Calculations on HfTiGe2Si2 (space group F222) (+1.2% biaxial strain in the (001) plane) with GGA-PBE yield a volume per atom of 16.5 Å^3/atom. With MACE-MPA-0 (machine-learned potential), we obtain for Pb<sub>3</sub>Zr<sub>2</sub>TiO<sub>9</sub> (space group Amm2) a volume per atom of 14.5 Å^3/atom. Calculations on MnTe (space group F-43m) (at 3 GPa) with GGA-PBE yield a unit cell dimension a of 6.237 Å, a ρ of 4.997 g/cm^3, a nearest-neighbor distance averaged over all atoms of 2.701 Å and a d<sub>min</sub>(Mn–any atom) of 2.701 Å. As measured, MnTe (hexagonal, P63/mmc) at ambient pressure has a density of 6 g/cm³ (298 K). As measured, MnTe (α, zinc blende, F-43m) at ambient pressure has a = 6.338 Å (298 K). With DFT-LDA, we obtain for NaBiF6 (space group Fm-3m) (on the lattice of NaSbF6) (remark: doubtful) a m<sub>h</sub>* (harmonic average over directions) of 3.505 m₀. With DFT-LDA, we obtain for CdBe<sub>3</sub>F<sub>8</sub> (space group C2/m) a theoretical direct band gap of 5.101 eV. With GGA-PBE, we obtain for Pb<sub>2</sub>SbTaS<sub>6</sub> (space group C2/m) a ρ of 6.113 g/cm^3, a nearest-neighbor distance averaged over all atoms of 2.572 Å, a unit cell dimension a of 12.00 Å, a length of lattice vector b of 7.036 Å, a cell length c of 7.153 Å and a β (conventional cell) of 125.1 deg. Calculations on V<sub>3</sub>Fe<sub>3</sub>Co<sub>2</sub> (space group P-4m2) (ε<sub>biax</sub> = +1% in the (001) plane) with GGA-PBEsol yield a unit cell dimension a of 4.051 Å, a cell length c of 5.585 Å, a ρ of 7.940 g/cm^3, a nearest-neighbor distance averaged over all atoms of 2.439 Å, a shortest Fe–X distance (X in the first shell) of 2.429 Å and a distance from Fe to its farthest first-shell neighbor of 2.471 Å. With PBE+D3, we obtain for AgBr (space group F-43m) a theoretical direct band gap of 1.058 eV. Measurements on AgBr (phase not stated) find a smallest direct gap of 4.44 eV (4.2 K, exciton peak plus binding energy, optical absorption). With r2SCAN meta-GGA, we obtain for an ultrathin sheet of BP a lowest optical phonon frequency at Γ (imaginary shown as negative) of 306.5 cm-1. Calculations on MnFePtPd (space group Cmmm) (ε<sub>biax</sub> = +2% in the (001) plane) with WC yield a net magnetization of 1.81 μB/atom. Calculations on B2 CuZr (ε<sub>biax</sub> = -1% in the (111) plane) with GGA-PBEsol yield a volume per atom of 16.6 Å^3/atom. With WC, we obtain for LaYSc<sub>2</sub>O<sub>6</sub> (space group Pm) a theoretical energy gap of 3.22 eV. Calculations on ordered Cd<sub>0.75</sub>Zn<sub>0.25</sub>Te (space group Pm) with r2SCAN meta-GGA yield a m<sub>e</sub>* of 0.10 m₀. Calculations on CoNiSi<sub>4</sub> (space group P4/mmm) with GGA-PBE yield an average DOS within approximately ±0.2 eV of the Fermi level of 0.187 states/eV per atom. Calculations on FePt<sub>2</sub>Ni (space group Pmmm) (-1.2% [001] uniaxial strain) with GGA-PBEsol yield a theoretical energy gap of 0.00 eV. With HSEsol, we obtain for an ultrathin sheet of PbTiCl<sub>3</sub>I<sub>3</sub> (biaxial in-plane strain ε = +1.6%) an ionization potential of 7.11 eV. Calculations on γ′-Fe<sub>4</sub>C (space group Pm-3m) with SCAN yield a net magnetization of 2.08 μB/atom. With r2SCAN+rVV10, we obtain for a sheet of ScTeCl (-1% uniaxial strain along a shortest lattice vector) a theoretical energy gap of 2.34 eV. With r2SCAN meta-GGA, we obtain for CoZn<sub>3</sub>Fe<sub>8</sub>O<sub>16</sub> (space group P-4m2) a net magnetization of 1.32 μB/atom. With r2SCAN+rVV10, we obtain for RuO<sub>4</sub> (space group C2/c) (at 6 GPa) a theoretical direct band gap of 2.435 eV. With GGA-PBE, we obtain for Sc4GeAlC2 (space group P-6m2) (+3% uniaxial strain along [0001], other dimensions held) a nearest-neighbor distance averaged over all atoms of 2.496 Å, a shortest Sc–X distance (X in the first shell) of 2.280 Å and a distance from Sc to its farthest first-shell neighbor of 2.281 Å. With GGA-PBEsol, we obtain for BaPbSn2O6 (space group P4/mmm) a m<sub>e</sub>* of 0.23 m₀. Calculations on NaMnVF<sub>6</sub> (space group P4<sub>2</sub>nm) (ε<sub>biax</sub> = -0.5% in the (001) plane) with DFT-LDA yield a net magnetization of 0.78 μB/atom. Calculations on Pt<sub>2</sub>InBi (space group Pmn2<sub>1</sub>) with rev-vdW-DF2 yield a volume per atom of 21.1 Å^3/atom.